Calculated properties

r²SCAN on r²SCAN+rVV10 geometries run on freestanding anatase (I41/amd) TiO2 (101) slab with 6 cation layers, 2×1 cell, bare, doped with 1 Si for Ti per 39 Å² cell, dopants in the middle layers (remark: not checked against measurements) finished: solution energy (taking up α-cristobalite and giving off rutile TiO2) = 1.042 eV per Si, absolute change in vacuum-level offset upon doping = 0.03 eV